compound & system & method & remark & quadrupole coupling C_Q of ⁶⁷Zn [MHz] & field-gradient asymmetry η \\
\hline
non-crystalline InGaZnO₄ & Zn atom (bonded to 4 O; 3.47 Å from the defect) at an O vacancy holding two H (charge +2; as one H on metal and a hydroxyl; the missing O was bonded to 3 In and 1 Zn; nearest metals Zn at 1.7 Å, In at 2.2 Å, In at 2.3 Å, In at 2.5 Å and Zn at 3.0 Å) & DFT-r2SCAN & such values missed their lab check; a learned potential made the glass & -12.2 & 0.36 \\